{"formula": "bare C54-TiSi2(001)", "case": "reaction [C4H7O]* + Ru(tmm)(CO)3 → [C4H7O]Ru(tmm)(CO)2* + CO (Ru(tmm)(CO)3 = tricarbonyl(trimethylenemethane)ruthenium) at a full inhibitor layer of butanal (bound by butanal → C4H7O* + H*; 3.8 per nm²), less one molecule per cell,, 1.57 nm² cell, gas at 10 Pa", "xc": "transition-state theory on rev-vdW-DF2//r2SCAN+rVV10", "remark": "not checked against measurements; a spectator ligand has slipped on or left its metal; the slab has a lower form; with estimated vibrations", "Ea(from adsorbed state, 250 °C) in the Arrhenius rate law [eV]": 1.79, "log10 of the forward rate constant from the adsorbed state (s⁻¹) at 250 °C": -5.8, "common logarithm of the rate coefficient for the reverse process (per second) at 250 °C": 12.2, "Arrhenius activation energy for product desorption into the gas phase at 250 °C [eV]": 0.31, "log10 k_des (k_des in s⁻¹) for the gaseous product at 250 °C": 12.7, "log10 of the reactive uptake coefficient at 250 °C": -17.8}
{"formula": "a-SiO₂ (4.1 OH/nm²)", "case": "reaction O-H* + Hf(OtBu)4 → O-Hf(OtBu)3* + tBuOH (Hf(OtBu)4 = tetrakis(tert-butoxo)hafnium) at a full inhibitor layer of bis(dimethylamino)dimethylsilane (bound by SiMe2(NMe2)2 + H* → SiC4H12N* + C2H7N; 2.1 per nm²), less one molecule per cell,, 1.45 nm² cell, gas at 10 Pa", "xc": "transition-state theory on HSE06-D3(BJ)//r2SCAN+rVV10", "remark": "not checked against measurements; crowded by its periodic images; one patch of a glass that a learned potential made; the reference layer relaxed to a lower form; the slab has a lower form; with estimated vibrations", "Ea(from adsorbed state, 250 °C) in the Arrhenius rate law [eV]": 0.59, "log10 of the forward rate constant from the adsorbed state (s⁻¹) at 250 °C": 6.0}
{"formula": "a-Al₂O₃ (7.2 OH/nm²)", "case": "reaction [C2H5O]* + MoOCl4 → Cl* + [C2H5O]MoOCl3 at a full inhibitor layer of ethanol (bound by EtOH + OH* → C2H5O* + H2O; 5.4 per nm²), less one molecule per cell,, 1.11 nm² cell, gas at 10 Pa", "xc": "transition-state theory on rev-vdW-DF2//r2SCAN+rVV10", "remark": "not checked against measurements; an unconfirmed saddle; one patch of a glass that a learned potential made; the slab has a lower form; with estimated vibrations", "Ea(from adsorbed state, 400 °C) in the Arrhenius rate law [eV]": 0.64, "log10 of the forward rate constant from the adsorbed state (s⁻¹) at 400 °C": 8.4, "log10 of the reactive uptake coefficient at 400 °C": -3.6}
{"formula": "W native oxide, modeled as a-WO₃ with 4.1 OH/nm²", "case": "reaction O-H* + Hf(NMe2)4 → O-Hf(NMe2)3* + HNMe2 (Hf(NMe2)4 = tetrakis(dimethylamido)hafnium) at a full inhibitor layer of acetic acid (bound by AcOH + OH* → C2H3O2* + H2O; 3.4 per nm²), 1.46 nm² cell, gas at 10 Pa", "xc": "transition-state theory on rev-vdW-DF2//r2SCAN+rVV10", "remark": "not checked against measurements; from a constrained structure, not a true saddle; may be too low, as electrons probably enter the slab's coarsely sampled conduction band; one patch of a glass that a learned potential made; the true top may be higher; with estimated vibrations", "Ea(from adsorbed state, 250 °C) in the Arrhenius rate law [eV]": 0.64, "log10 of the forward rate constant from the adsorbed state (s⁻¹) at 250 °C": 7.3, "common logarithm of the rate coefficient for the reverse process (per second) at 250 °C": 5.2, "log10 of the reactive uptake coefficient at 250 °C": -5.1}
{"formula": "clean tungsten (110) surface", "case": "reaction HfCl4 → HfCl3* + Cl* at a full inhibitor layer of butanethiol (bound by BuSH → C4H9* + S* + ½ H2; 2.7 per nm²), 1.48 nm² cell, gas at 10 Pa", "xc": "transition-state theory on r2SCAN+rVV10", "remark": "not checked against measurements; from a constrained structure, not a true saddle; the inhibitors move aside, over an unknown barrier; the top may be a constrained point on the way into the layer; with estimated vibrations", "Ea(from adsorbed state, 250 °C) in the Arrhenius rate law [eV]": 0.26, "base-10 logarithm of the Arrhenius A factor for reaction from the adsorbed precursor state in s⁻¹ at 250 °C": 11.8, "log10 of the forward rate constant from the adsorbed state (s⁻¹) at 250 °C": 9.2, "common logarithm of the rate coefficient for the reverse process (per second) at 250 °C": 8.7, "base-10 logarithm of the per-site forward rate in s⁻¹ at 250 °C, assuming no reverse reaction": 1.5}
{"formula": "a-Si₃N₄ with 4.3 NH₂/nm² and 4.3 NH/nm²", "case": "reaction N-H* + SiMe2(nBu)(NMe2) → N-SiMe2(nBu)* + HNMe2 (SiMe2(nBu)(NMe2) = butyl(dimethylamino)dimethylsilane), 2.33 nm² cell, gas at 10 Pa", "xc": "transition-state theory on HSE06-D3(BJ)//r2SCAN+rVV10", "remark": "r2SCAN+rVV10 missed its lab check on sticking probabilities; its edge-sharing tetrahedra may be unusually reactive; one patch of a glass that a learned potential made; the slab has a lower form", "Ea(from adsorbed state, 250 °C) in the Arrhenius rate law [eV]": 1.35, "log10 of the forward rate constant from the adsorbed state (s⁻¹) at 250 °C": -1.7, "common logarithm of the rate coefficient for the reverse process (per second) at 250 °C": -4.5, "log10 of the reactive uptake coefficient at 250 °C": -13.1}
{"formula": "a-HfO₂ (6.7 OH/nm²)", "case": "reaction [C4H9O3P]H* + Hf(MeCp)2Me(OMe) → [C4H9O3P]Hf(MeCp)2(OMe)* + CH4 (Hf(MeCp)2Me(OMe) = methoxo(methyl)bis(methylcyclopentadienyl)hafnium) at a full inhibitor layer of butylphosphonic acid (bound by BuPO3H2 + OH* → PC4H10O3* + H2O; 3.3 per nm²), less one molecule per cell,, 1.19 nm² cell, gas at 10 Pa", "xc": "transition-state theory on ωB97M-V//r2SCAN+rVV10", "remark": "not checked against measurements; an unconfirmed saddle; one patch of a glass that a learned potential made; with estimated vibrations", "Ea(from adsorbed state, 250 °C) in the Arrhenius rate law [eV]": 1.12, "log10 of the forward rate constant from the adsorbed state (s⁻¹) at 250 °C": 2.6, "common logarithm of the rate coefficient for the reverse process (per second) at 250 °C": -7.0, "log10 of the reactive uptake coefficient at 250 °C": -4.2}
{"formula": "clean copper (111) surface", "case": "reaction Hf(MeCp)2Me(OMe) → Hf(MeCp)2(OMe)* + Me* (Hf(MeCp)2Me(OMe) = methoxo(methyl)bis(methylcyclopentadienyl)hafnium) at a full inhibitor layer of butylphosphonic acid (bound by BuPO3H2 → PC4H10O3* + ½ H2; 5.4 per nm²), 1.48 nm² cell, gas at 10 Pa", "xc": "transition-state theory on r2SCAN+rVV10", "remark": "not checked against measurements; a surface atom is drawn up, over an unknown barrier; from a constrained structure, not a true saddle; the inhibitors move aside, over an unknown barrier; the top may be a constrained point on the way into the layer; with estimated vibrations", "Ea(from adsorbed state, 250 °C) in the Arrhenius rate law [eV]": 3.31, "base-10 logarithm of the Arrhenius A factor for reaction from the adsorbed precursor state in s⁻¹ at 250 °C": 12.7, "log10 of the forward rate constant from the adsorbed state (s⁻¹) at 250 °C": -19.2, "base-10 logarithm of the per-site forward rate in s⁻¹ at 250 °C, assuming no reverse reaction": -29.5}
{"formula": "Mo(110)-(2×1)-O (0.5 ML, threefold hollow sites)", "case": "reaction SiMe3(NMe2) → C5H14NSi* + H* (by C-H scission, on the surface's metal atoms; SiMe3(NMe2) = (dimethylamino)trimethylsilane), 1.12 nm² cell, gas at 10 Pa", "xc": "transition-state theory on r2SCAN+rVV10", "remark": "this method missed its lab check on sticking probabilities", "Ea(from adsorbed state, 250 °C) in the Arrhenius rate law [eV]": 0.36, "base-10 logarithm of the Arrhenius A factor for reaction from the adsorbed precursor state in s⁻¹ at 250 °C": 14.7, "log10 of the forward rate constant from the adsorbed state (s⁻¹) at 250 °C": 11.2, "common logarithm of the rate coefficient for the reverse process (per second) at 250 °C": 12.3, "log10 of the reactive uptake coefficient at 250 °C": -0.4}
{"formula": "Si(100)-(2×1), with one H on each dimer atom", "case": "reaction SiH4 → SiH3* + H* (opening one of the surface's Si-Si bonds), 1.18 nm² cell, gas at 10 Pa", "xc": "transition-state theory on HSE06-D3(BJ)//r2SCAN+rVV10", "remark": "r2SCAN+rVV10 missed its lab check on sticking probabilities", "Ea(from adsorbed state, 250 °C) in the Arrhenius rate law [eV]": 2.26, "log10 of the forward rate constant from the adsorbed state (s⁻¹) at 250 °C": -9.6, "common logarithm of the rate coefficient for the reverse process (per second) at 250 °C": -9.3, "log10 of the reactive uptake coefficient at 250 °C": -21.7}
{"formula": "clean ruthenium (0001) surface", "case": "reaction HfCl4 → HfCl3* + Cl* at a full inhibitor layer of isopropanol (bound by iPrOH → C3H7O* + ½ H2; 3.8 per nm²), 1.57 nm² cell, gas at 10 Pa", "xc": "transition-state theory on rev-vdW-DF2//r2SCAN+rVV10", "remark": "not checked against measurements; from a constrained structure, not a true saddle; the inhibitors move aside, over an unknown barrier; the top may be a constrained point on the way into the layer; with estimated vibrations", "Ea(from adsorbed state, 250 °C) in the Arrhenius rate law [eV]": 0.43, "log10 of the forward rate constant from the adsorbed state (s⁻¹) at 250 °C": 8.8, "common logarithm of the rate coefficient for the reverse process (per second) at 250 °C": -1.4, "log10 of the reactive uptake coefficient at 250 °C": -5.5}
{"formula": "clean (100)-oriented TiN surface", "case": "reaction HfCl4 → HfCl3* + Cl*, 1.16 nm² cell, gas at 10 Pa", "xc": "transition-state theory on rev-vdW-DF2//r2SCAN+rVV10", "remark": "this method missed its lab check on sticking probabilities", "Ea(from adsorbed state, 250 °C) in the Arrhenius rate law [eV]": 1.53, "log10 of the forward rate constant from the adsorbed state (s⁻¹) at 250 °C": -1.2, "common logarithm of the rate coefficient for the reverse process (per second) at 250 °C": 11.2, "base-10 logarithm of the per-site forward rate in s⁻¹ at 250 °C, assuming no reverse reaction": -1.2}